Q: What does r2SCAN+rVV10 give for Pt_6 cluster adsorbed on Ta(110) (best structure from the search, no reaction with the substrate) (remark: this method missed its lab check)?
A: The energy released per atom when isolated adatoms aggregate into the cluster (positive if exothermic) is -0.01 eV, the ΔE for detaching one adatom to infinite separation on the surface is 0.03 eV, the excess energy per atom relative to the bulk metal is -1.45 eV, the cluster binding energy per atom with respect to atoms in vacuum (> 0 if bound) is 7.56 eV, the fragmentation energy into adsorbed clusters of 4 and 2 atoms is 0.18 eV and the fragmentation energy into adsorbed clusters of 3 and 3 atoms is 0.24 eV.

Task: estimate the ωB97M-V//ωB97X-D3(BJ) result for Zr(OH)$_2$⁺ formation from gaseous ZrCl(OH)$_2$⁺ by neutral loss of Cl (remark: not checked against measurements).
Answer: ΔE of dissociation at 0 K 4.69 eV

Q: What does ωB97M-V/SMD//B3LYP-D4 give for the third intermediate in the aqueous cleavage of the Si-N bond of Si(NHSiH3)2(OH)-NHSiH3 (a cluster model of silicon nitride) by H2SO4 (3 further explicit waters, etchant at 1 mol/L, its parts already together, associative path; at this point: adduct)?
A: The Si-N Wiberg bond order (bond to the leaving group) is 0.46, the central Si atomic charge (IAO) is 1.75 e and the IAO charge on the leaving N is -0.94 e.

Task: estimate the DFT (PBEsol) result for the band of the twist of CH2 bonded to two C (one mode per cell) at the reacting site after the step O-H* + Si(nPr)(OMe)3 → O-Si(nPr)(OMe)2* + MeOH on amorphous SiO$_2$ with a surface OH density of 4.1 nm⁻² (slab model with a cell area of 1.5 nm²) (remark: not checked against measurements; one small patch, and a learned potential made the glass; the product may have lower forms).
Answer: IR intensity per cell with the field normal to the surface 1.1 km/mol

Task: estimate the r2SCAN meta-GGA result for the Σ99 (771)[1-10] symmetric tilt grain boundary in diamond-cubic C (remark: not checked against measurements; a lower structure may exist).
Answer: grain boundary energy 2.457 J/m^2 and interfacial excess volume per unit area 0.05 Å

Task: estimate the ωB97M-V with measured sublimation enthalpies and rev-vdW-DF2's formation energy of the solid result for the reaction Pt(CH3)2(CO)2(g) + SiH3CH3(g) → PtSi(s) + 2 CO(g) + 3/2 H2(g) + 3 CH3(g) (remark: this method missed its lab check).
Answer: heat of reaction at 298 K (ΔH) 3.50 eV

Q: What does DFT (PBEsol) give for polar orthorhombic (Pca21) Hf$_{0.5}$Zr$_{0.5}$O$_2$ with Ti on 25% of the cation sites (zero stress, single Hf$_{12}$Zr$_{12}$Ti$_8$O$_{64}$ SQS, homogeneous polarization switching via Pbcm, O ions crossing the cation planes) (remark: the same calculation in r2SCAN+rVV10 missed its lab check; real films switch at far lower fields)?
A: The E$_c$ (intrinsic, max. path slope, forward) is 13.1 MV/cm and the homogeneous-switching coercive field from the path's steepest slope, backward is 13.1 MV/cm.

Task: estimate the r2SCAN + transition-state theory with r2SCAN vibrations result for the Al adatom on Al/Y-terminated D019 Al3Y(10-10) (non-reconstructed surface, lowest-γ termination) (remark: this method missed its lab check on pure metals' adatoms).
Answer: base-10 logarithm of the defect diffusion coefficient (cm²/s) parallel to [001] at 300 °C -14.4, log10 [δ_sD_s (cm³/s)] along [001], 100 °C, stoichiometric compound -30.9, log10 [δ_sD_s (cm³/s)] along [001], 300 °C, stoichiometric compound -23.5 and log10 [δ_sD_s (cm³/s)] along [001], 400 °C, stoichiometric compound -21.5

Q: What does HSE06 hybrid DFT give for Si$_\text{Hf}$ in hafnon (HfSiO$_4$) (charge +1, spin 1/2, about C1 symmetry, nucleus: O with 1 Si at 1.67 Å and 1 Hf at 2.15 Å, with the most spin) (remark: a lower, rearranged state exists)?
A: The atomic p spin population ρ$_p$ (PAW sphere) is 0.614 electrons.

Q: What does HSE06-D3(BJ)//r2SCAN+rVV10 give for the reaction Ni(SMe2)* + SMe2(g) → Ni(SMe2)2* at a top Ni atom (originally bonded to 5 Cl) on NiCl$_2$(10$\bar{1}$4) surface (in-plane supercell area: 1.44 nm2) (remark: not checked against measurements)?
A: The reaction energy of the ligand's uptake is -0.56 eV.

Q: What does HSE06 on r2SCAN geometries give for a Zn atom (bonded to 4 O; 3.23 Å from the defect) at interstitial H (charge +1; as a hydroxyl; nearest metals Zn at 2.3 Å, Ga at 2.4 Å, Zn at 2.8 Å, In at 3.0 Å and Ga at 3.1 Å) in a-InGaZnO$_4$ (remark: such values missed their lab check; a learned potential made the glass; the structure isn't a minimum in HSE06; includes a lasting rearrangement of the glass; the sign means little, as η is near 1)?
A: The nuclear quadrupole coupling constant C_Q of ⁶⁷Zn is -10.8 MHz.

Q: What does r2SCAN with semicore states give for a Zn atom (bonded to 4 O at 1.94 to 1.98 Å) in In-Ga-Zn oxide (amorphous, 5:1:3 metal atomic ratio) (defect-free, melt-quenched sample 4) (remark: such values missed their lab check; a learned potential made the glass)?
A: The nuclear quadrupole coupling constant C_Q of ⁶⁷Zn is 17.4 MHz.

Q: What does r2SCAN+rVV10 give for (cyclopentadienyl)tris(dimethylamido)hafnium adsorbed on a full inhibitor layer of (dimethylamino)trimethylsilane (bound by SiMe3(NMe2) + H* → SiC3H9* + C2H7N; 2.5 per nm²), less one molecule per cell, on amorphous HfO2 with 6.7 OH per nm² (1.19 nm² cell) (remark: not checked against measurements; one patch of a glass that a learned potential made)?
A: The E$_{ads}$ of the molecule (negative = bound) is -1.13 eV.

Task: estimate the HSE06 ΔSCF on r2SCAN+rVV10 geometries result for an N atom (bonded to 2 C and Zr; accepting an H bond from O; one of 4 alike) of intact adsorbed Zr(NMe2)4 on OH/H-terminated Si(100)-(2×1) (one of each per dimer, all OH on the same side of the dimer row) (surface coverage 0.85 nm⁻²) (remark: its lab check passed, but had no case like this; at best metastable, as a reacted form is lower).
Answer: N 1s binding energy (referenced to the vacuum level of the adsorbate-free surface, calibrated to one measured line) 402.04 eV

Q: What does DD-PBE0 on HSE06 geometries give for Cr$_\text{Si}$ in beta-Si$_3$N$_4$ (charge -1, spin 3/2, about Cs symmetry, nucleus: Si with 4 N at 1.68 to 1.76 Å, 3.0 Å from the atom with the most spin, mean of 2 alike) (remark: the isotropic part lacks core polarization)?
A: The Fermi-contact hyperfine coupling a for silicon-29 is -3.18 MHz and the ²⁹Si dipolar hyperfine coupling T (A∥ = a$_{iso}$ + 2T) is -0.75 MHz.

Task: estimate the vdW-DF2 result for Cu(111) with adsorbed CF$_3$I and no other surface species or termination layer (not dissociated, surface concentration 1.14E14 cm-2) (remark: the same calculation in r2SCAN+rVV10 missed its lab check).
Answer: binding energy to the surface (negative if bound) -0.35 eV

Task: estimate the r2SCAN meta-GGA result for 3.0×10²¹ cm⁻³ B-doped SiC (polytype 4H, P63mc, Si-site dopant fraction 6.25%) (r2SCAN cell dimensions of the dopant-free crystal, periodic neutral dopants, h site 4-fold coordinated by C, local point group 3m, spin-orbit effects excluded) (remark: not checked against measurements; another form is close in energy, and other methods may prefer it).
Answer: number of delocalised holes introduced per dopant 1

Task: estimate the DD-PBE0 result for interstitial F in amorphous In-Zn oxide (In:Zn = 1:1) (at a site where it rests at charge -1 as a fluoride ion, with F bonded to Zn at 2.18 Å, In at 2.22 Å, In at 2.36 Å, In at 2.46 Å, Fermi level at the conduction band minimum, against ½F2) (remark: a learned potential made the glass; not checked against measurements; one site in one model).
Answer: formation energy of the defect in the -1 charge state -3.47 eV

Task: estimate the r2SCAN with HSE06 band edges result for Ag$_\text{Zr}$ in t-ZrO$_2$.
Answer: most positive stable charge state 1 e and lowest charge state that is stable -3 e

Task: estimate the DFT-LDA result for Ge-alloyed anatase TiO$_2$ with 1 Ge on the Ti sublattice per 8 formula units (stress-free, space group P-42m, the ideal anatase cell's axes a ≤ b, single domain at 0 K and fixed strain) (remark: the same calculation in r2SCAN+rVV10 missed its lab check).
Answer: large-signal permittivity along b over ±1 MV/cm 39.9, ΔP$_b$ from 0 to 1 MV/cm (E ∥ b) 3.45 μC/cm2 and energy-storage density W at E = 1 MV/cm (E ∥ b) 1.71 J/cm³

Q: What does optB86b-vdW give for a 5-layer stack of WSe2 in AbA BaB CbC BcB CbC stacking (stacking listed bottom to top, anions in uppercase) (remark: not checked against measurements)?
A: The average electrostatic potential at the atoms of layer 2 relative to those of layer 1 (layers numbered from the bottom) is 9.7 mV, the average electrostatic potential at the atoms of layer 3 relative to those of layer 2 (layers numbered from the bottom) is 49.2 mV, the average electrostatic potential at the atoms of layer 4 relative to those of layer 3 (layers numbered from the bottom) is 0.5 mV and the average electrostatic potential at the atoms of layer 5 relative to those of layer 4 (layers numbered from the bottom) is -8.8 mV.

Task: estimate the HSE06 on r2SCAN geometries result for an O atom (bonded to 1 Ga and 3 Zn; 3.94 Å from the defect) at interstitial H (charge +1; as a hydroxyl; nearest metals Zn at 2.3 Å, Zn at 2.4 Å, Zn at 2.5 Å, Zn at 2.7 Å and Zn at 2.7 Å) in amorphous oxide of Ga and Zn in the atomic ratio 1:5 (remark: such values missed their lab check; a learned potential made the glass; includes a lasting rearrangement of the glass).
Answer: ¹⁷O quadrupole coupling constant (C_Q) -2.86 MHz

Task: estimate the B2GP-PLYP-D3(BJ)//ωB97X-D3(BJ) result for the gas-phase reaction e + GeF(NH$_2$)$_2$ → NH$_2$⁺ + GeF(NH$_2$) + 2e (remark: not checked against measurements).
Answer: 0 K thermochemical limit for the reaction 12.44 eV

Task: estimate the r2SCAN ΔSCF on r2SCAN+rVV10 geometries result for an N atom (in C6H19N2Si, which has no bond to the surface; bonded to H, 2 C and Si; donating an H bond to O) of reacted SiMe2(NMe2)2 (turned into C6H19N2Si (with H from the slab, with no bond to the surface)) on TiN(111) with a complete O monolayer at the would-be N positions and 1/3 ML of H bound to O (surface coverage 1.08 nm⁻²) (remark: its lab check passed, but had no case like this; an idealized termination; other products may be lower).
Answer: initial-state contribution to the N 1s core-level shift relative to the substrate peak 2.62 eV